First-principles data

Compound	Space group	Case	Method	Remark	Result	expt.
WFeSn	F-43m	-	r²SCAN	-	density 11.93 g/cm3; energy relative to competing phases 326 meV atom⁻¹; atomisation energy per atom 4.97 eV atom⁻¹	-
ScPt3B	P4/nmm	-	r²SCAN	-	calculated band gap Eg 0.0 eV	-
Sc2HfH6	P-3m1	-	r2SCAN+D4	-	enthalpy of formation -0.8 eV atom⁻¹	-
ZrNbN	P4/nmm	-	r²SCAN	-	ω_log (r2SCAN) 24.6 meV; r2SCAN London penetration depth λL in the clean limit 50 nm; ξ0 (clean limit, r2SCAN) 239 nm; spread of SC gap Δ(k) over the FS, r2SCAN 163 %; r2SCAN product λ⟨ω²⟩ of EPC constant and mean square phonon frequency 555 meV²; clean-limit depairing current density 17 MA/cm²	-
tritin tetroxide	P42/mbc	(100) slab	r²SCAN	-	surface energy σ 0.3 J/m2	-
Rb4Re2O9	P1	-	r2SCAN0	-	calculated Eg^dir 5.06 eV; density 4.74 g/cm3; energy relative to competing phases 28 meV atom⁻¹	-
pyrochlore cadmium pyroniobate	-	-	r²SCAN	-	density 6.19 g/cm3; energy relative to competing phases 12 meV atom⁻¹; atomisation energy per atom 5.50 eV atom⁻¹	density = 6.28 g/cm³ (cubic, 298 K)
TaRu2	Pnma	-	r²SCAN	-	shear modulus μ 120 GPa; Young's modulus 314 GPa	-
YbW4C4	I4/m	(121) slab	r²SCAN	-	surface energy σ 2.1 J/m2	-
Rb2W3O9(TeO3)	P31c	-	r2SCAN, static, by perturbation theory	-	powder-averaged static SHG coefficient 6.87 pm/V; maximum static SHG coefficient for parallel polarizations 9.30 pm/V	-
PaTcGe	Pnma	-	r²SCAN	-	incompressibility 149 GPa	-
Sr2CdSb2	Cmc21	(021) slab	r2SCAN+rVV10	may be polar	surface energy σ 0.7 J/m2	-